First-principles data

According to one-shot HSE06 on r²SCAN+rVV10 orbitals and geometries, a free-standing (011) film of 4 cation layers cut from polar orthorhombic (Pca21) Hf0.5Zr0.5O2 (polar axis c, Hf and Zr in alternate planes, bare) (remark: not checked against measurements; includes the effect of the field from its faces' net charge; it may have no barrier to the lower form; only metastable) has an excess energy per surface area (mean of both faces, relative to the crystal) of 1.646 J/m² and an energy relative to the bulk monoclinic (P21/c) phase of 1028.6 meV per cation.
At the r²SCAN on r²SCAN+rVV10 geometries level, a nonpolar o-phase (Pbcn) ZrO2 (010) film with 6 layers of metal ions and vacuum on both sides (indices defined for lattice constants 5.0, 5.6, 5.2 Å, nothing adsorbed) (remark: not checked against measurements; the Pbcn crystal isn't quite a minimum; the film left that phase as it relaxed, and what it became depends on the search) shows an excess energy per surface area (mean of both faces, relative to the crystal) of 1.263 J/m², an energy relative to the bulk monoclinic (P21/c) phase of 468.2 meV per cation and a magnitude of the difference between its faces' vacuum levels of 0.00 eV.
At the one-shot HSE06 on r²SCAN+rVV10 orbitals and geometries level, a freestanding HfO2 membrane with (011) faces and 8 cation layers, derived from the polar oIII polymorph (Pca2_1) (ε_biaxial = +1.5%, bare slab, polar axis ∥ [001]) (remark: not checked against measurements; includes the effect of the field from its faces' net charge; it may have no barrier to the lower form; only metastable) shows an excess energy per surface area (mean of both faces, relative to the equally strained crystal) of 1.665 J/m² and an energy relative to the bulk monoclinic (P21/c) phase without strain of 584.2 meV per cation.